DFT results

| formula | symmetry | theory | result |
|---|---|---|---|
| orthorhombic Ca$_{2}$VO$_{4}$Cl | Pbcm | r2SCAN shifted to the HSE06 gap | refractive index at 589 nm (along a) 1.94; refractive index at 589 nm (along b) 1.90; refractive index at 589 nm (along c) 1.93 |
| triclinic K$_{2}$U$_{3}$O$_{8}$(TeO$_{3}$)$_{2}$ | P$\bar{1}$ | r2SCAN shifted to the HSE06 gap | refractive index at 589 nm (at 10° from c) 1.87; refractive index at 589 nm (at 47° from a) 1.96; refractive index at 589 nm (at 35° from b) 2.00 |
| monoclinic Ca$_{2}$HgO$_{2}$Cl$_{2}$ | C2/m | r2SCAN shifted to the HSE06 gap | refractive index at 589 nm (along b) 1.80; refractive index at 589 nm (nearly perpendicular to the ab plane) 1.81; refractive index at 589 nm (at 8° from a) 1.92 |
| monoclinic MgMn$_{3}$TiO$_{8}$ | C2/m | r2SCAN+U shifted to the HSE06 gap | refractive index at 589 nm (perpendicular to the ab plane) 2.09; refractive index at 589 nm (along a) 2.33; refractive index at 589 nm (along b) 2.38 |
| LaMnInS3 | Pnma | r2SCAN shifted to the HSE06 gap | refractive index at 589 nm (along a) 3.08; refractive index at 589 nm (along b) 3.19; refractive index at 589 nm (along c) 3.37 |
| trigonal Cs$_{2}$PdC$_{2}$ | P$\bar{3}$m1 | r2SCAN shifted to the HSE06 gap | refractive index at 589 nm (across c) 2.12; refractive index at 589 nm (along c) 3.14 |
| Na2Y2NpS6 | C2/m | r2SCAN+rVV10 shifted to the HSE06 gap | refractive index at 589 nm (perpendicular to the ab plane) 2.14; refractive index at 589 nm (along a) 2.33; refractive index at 589 nm (along b) 2.33 |
| monoclinic Fe$_{2}$RhBr$_{8}$ | Cm | r2SCAN+U+rVV10 shifted to the HSE06 gap | refractive index at 589 nm (along b) 2.50; refractive index at 589 nm (at 18° from a) 2.71; refractive index at 589 nm (at 18° from c) 2.97 |
| orthorhombic AcI$_{2}$Br | Cmcm | r2SCAN+rVV10 shifted to the HSE06 gap | refractive index at 589 nm (along a) 2.17; refractive index at 589 nm (along b) 2.09; refractive index at 589 nm (along c) 2.21 |
| trigonal MgHgTe$_{2}$ | P3m1 | r2SCAN+rVV10 shifted to the HSE06 gap | refractive index at 589 nm (across c) 3.04; refractive index at 589 nm (along c) 3.00 |
| tetragonal Cs$_{3}$HF$_{2}$ | I4/mmm | r2SCAN+rVV10 shifted to the HSE06 gap | refractive index at 589 nm (across c) 1.64; refractive index at 589 nm (along c) 1.63 |
| monoclinic SrCoF$_{6}$ | C2/m | r2SCAN+U shifted to the HSE06 gap | refractive index at 589 nm (at 37° from a) 1.73; refractive index at 589 nm (along b) 1.77; refractive index at 589 nm (at 51° from c) 1.81 |
| orthorhombic La$_{2}$CuSbS$_{5}$ | Cmc2$_{1}$ | r2SCAN shifted to the HSE06 gap | refractive index at 589 nm (along a) 3.40; refractive index at 589 nm (along b) 2.98; refractive index at 589 nm (along c) 3.03 |
| C8H8Cl2CuN4O8 | C2/c | r2SCAN+rVV10 shifted to the HSE06 gap | refractive index at 589 nm (at 40° from c) 1.68; refractive index at 589 nm (along b) 1.73; refractive index at 589 nm (at 32° from a) 1.81 |
| triclinic C$_{17}$H$_{15}$N$_{3}$ | P$\bar{1}$ | r2SCAN+rVV10 shifted to the HSE06 gap | refractive index at 589 nm (at 37° from c) 1.58; refractive index at 589 nm (at 19° from a) 2.15; refractive index at 589 nm (at 47° from b) 2.20 |
| tetragonal Cs$_{2}$PtNpO$_{6}$ | I4/mmm | r2SCAN shifted to the HSE06 gap | refractive index at 589 nm (across c) 3.53; refractive index at 589 nm (along c) 1.92 |
| monoclinic C$_{10}$H$_{17}$O$_{2}$PS | C2 | r2SCAN+rVV10 shifted to the HSE06 gap | refractive index at 589 nm (at 25° from c) 1.66; refractive index at 589 nm (along b) 1.67; refractive index at 589 nm (at 29° from a) 1.77 |
| monoclinic EuPS$_{3}$ | P2$_{1}$/c | r2SCAN shifted to the HSE06 gap | refractive index at 589 nm (at 49° from a) 2.35; refractive index at 589 nm (along b) 2.35; refractive index at 589 nm (at 15° from c) 2.41 |
| monoclinic Ag$_{2}$Ru$_{2}$O$_{7}$ | C2/m | r2SCAN shifted to the HSE06 gap | refractive index at 589 nm (nearly perpendicular to the ab plane) 3.25; refractive index at 589 nm (along b) 3.07; refractive index at 589 nm (at 3° from a) 4.44 |
| orthorhombic InCrSe$_{3}$ | Pnma | r2SCAN+rVV10 shifted to the HSE06 gap | refractive index at 589 nm (along a) 3.39; refractive index at 589 nm (along b) 3.65; refractive index at 589 nm (along c) 3.32 |
| Na2SbO(OH)5 | P-1 | r2SCAN shifted to the HSE06 gap | refractive index at 589 nm (at 40° from b) 1.62; refractive index at 589 nm (at 46° from a) 1.64; refractive index at 589 nm (at 31° from c) 1.65 |
| C20H18N4O4 | P-1 | r2SCAN+rVV10 shifted to the HSE06 gap | refractive index at 589 nm (at 35° from b) 1.58; refractive index at 589 nm (at 52° from c) 1.93; refractive index at 589 nm (at 36° from a) 2.30 |
| rhombohedral FrNiAsO$_{4}$ | R$\bar{3}$ | r2SCAN+U shifted to the HSE06 gap | refractive index at 589 nm (across c) 1.80; refractive index at 589 nm (along c) 1.78 |
| KRhCdH6 | P312 | r2SCAN shifted to the HSE06 gap | refractive index at 589 nm (across c) 2.03; refractive index at 589 nm (along c) 1.83 |
| trigonal Ba$_{3}$ZnRu$_{2}$O$_{9}$ | P$\bar{3}$m1 | r2SCAN shifted to the HSE06 gap | refractive index at 589 nm (across c) 2.79; refractive index at 589 nm (along c) 2.83 |
| CaBiCrO5 | P21/c | r2SCAN+U shifted to the HSE06 gap | refractive index at 589 nm (at 3° from a) 2.07; refractive index at 589 nm (nearly perpendicular to the ab plane) 2.34; refractive index at 589 nm (along b) 2.59 |
| triclinic C$_{16}$H$_{14}$N$_{2}$O$_{3}$S | P$\bar{1}$ | r2SCAN+rVV10 shifted to the HSE06 gap | refractive index at 589 nm (at 41° from c) 1.62; refractive index at 589 nm (at 49° from b) 1.89; refractive index at 589 nm (at 27° from a) 2.19 |
| orthorhombic SmCrS$_{3}$ | Pnma | r2SCAN shifted to the HSE06 gap | refractive index at 589 nm (along a) 3.77; refractive index at 589 nm (along b) 4.00; refractive index at 589 nm (along c) 3.51 |
| triclinic Tl$_{3}$TiOF$_{5}$ | P1 | r2SCAN shifted to the HSE06 gap | refractive index at 589 nm (at 34° from c) 1.89; refractive index at 589 nm (at 41° from b) 1.91; refractive index at 589 nm (at 18° from a) 2.02 |
| orthorhombic Sc(SH)S | Cmc2$_{1}$ | r2SCAN+rVV10 shifted to the HSE06 gap | refractive index at 589 nm (along a) 2.42; refractive index at 589 nm (along b) 2.30; refractive index at 589 nm (along c) 2.60 |
| C10H9BrN4OS | P-1 | r2SCAN+rVV10 shifted to the HSE06 gap | refractive index at 589 nm (at 26° from a) 1.74; refractive index at 589 nm (at 28° from b) 1.91; refractive index at 589 nm (at 13° from c) 2.18 |
| monoclinic K$_{2}$ZrRe$_{2}$N$_{6}$ | C2/m | r2SCAN shifted to the HSE06 gap | refractive index at 589 nm (nearly perpendicular to the ab plane) 2.55; refractive index at 589 nm (at 3° from a) 2.95; refractive index at 589 nm (along b) 3.00 |